Computed values

According to DFT-HSE06, a complex of a Si-on-Hf substitution and a Sr-on-Hf substitution in polar orthorhombic hafnium oxide (space group Pca2_1, #29) has a binding energy (positive = bound) for Si_Hf⁰ + Sr_Hf²⁻ ⇌ (Si_Hf-Sr_Hf)²⁻ of 0.86 eV.